Computed values

Ag5Cd2 in P-1 (on the lattice of Ag5Zn2) was studied in r²SCAN, where its average nearest-neighbor distance ⟨d_NN⟩ equals 2.796 Å and its Cd-site bond length averaged over the 12 nearest neighbours equals 2.858 Å.
caesium silver bismuth chloride double perovskite in Fm-3m (-2.25% biaxial strain in (001), no Poisson relaxation) was studied in HSE06, where its average nearest-neighbor distance ⟨d_NN⟩ equals 2.883 Å, its shortest Ag–neighbor distance in the first coordination shell equals 2.648 Å and its maximum first-shell Ag–neighbour separation r_max equals 2.755 Å.